According to HSEsol, ZnScGaO4 (Imma) (remark: doubtful: it includes the strain energy of another functional's geometry) has a formation energy referenced to the Fd-3m phases of ZnGa2O4 and ZnSc2O4 of 32.26 meV/atom.